DFT results

DFT (LDA) gives Ag on the Pb site in PbSSnTe in No. 160 (1 out of 7) (remark: doubtful: it includes the strain energy of another functional's geometry) a ΔE_sub of 1.14 eV.